First-principles data

| Formula | Symmetry | System | Method | a [Å] | ⟨d⟩ from the doped site to its 4 NNs [Å] | Change in average atomic volume [%] |
|---|---|---|---|---|---|---|
| CdZnSSe | P3m1 | In substituting for Cd (site 1 of 3), 1 in 9 | DFT (LDA) | 3.996 | 2.556 | 1.126 |